DFT results

[r2SCAN+rVV10] Au1 La1 S2 in C2/m: hole effective mass at 9° from the normal to the ab plane = 0.58 m_e, m*_h,b = 1.7 m_e, m_h* (9° from a) = 1.9 m_e
[r2SCAN+rVV10] Na1 Np3 Rb2 S8 in Pc: hole eff. mass (c direction) = 3.3 m_e, m*_h,b = 16 m_e
[r2SCAN+rVV10] Br1 Cl2 Rh1 in C2/m: hole mass m_h at 16 degrees from [101̄] = 1.1 m_e, m*_h,b = 1.8 m_e, hole mass m_h at 15 degrees from [101] = 3.0 m_e
[DFT (r2SCAN)] Cs1 F6 Rb1 Ti1 in P312: hole eff. mass (c direction) = 49 m_e
[r2SCAN+rVV10] Ca2 Cd1 S6 U1 in R3: hole effective mass in the ab plane = 3.8 m_e, hole eff. mass (c direction) = 3.5 m_e
[r2SCAN+rVV10] Br5 In1 Tl2 in I4mm: hole effective mass in the ab plane = 2.5 m_e, hole eff. mass (c direction) = 3.3 m_e
[r2SCAN+rVV10] Br2 C6 F4 in P2₁/c: m*_h,b = 1.8 m_e, hole effective mass at 2 degrees from the crystallographic c direction = 6.6 m_e
[r2SCAN+rVV10] Br4 In1 Tl1 Zn1 in P2₁/m: hole effective mass at 4 degrees from the crystallographic c direction = 0.87 m_e, m*_h,b = 1.1 m_e, m_h at 4° to the (100) plane normal = 2.1 m_e
[DFT (r2SCAN)] F11 Y1 Zr2 in Ibam: hole eff. mass (a direction) = 7.5 m_e, m*_h,b = 9.9 m_e, hole eff. mass (c direction) = 12 m_e
[r2SCAN+rVV10] Ag4 Cl2 S1 in P2₁/m: m*_h,b = 0.84 m_e, hole eff. mass (a direction) = 2.0 m_e, effective mass of holes along c* = 14 m_e
[r2SCAN+rVV10] C17H18O in P-1: m_h at 20° to the (100) plane normal = 9.2 m_e, hole mass m_h at 15 degrees from [111̄] = 14 m_e, hole mass m_h at 11 degrees from [011] = 27 m_e
[DFT (r2SCAN)] F8 In1 Pa1 Tl2 in I4̄m2: hole effective mass in the ab plane = 3.8 m_e, hole eff. mass (c direction) = 34 m_e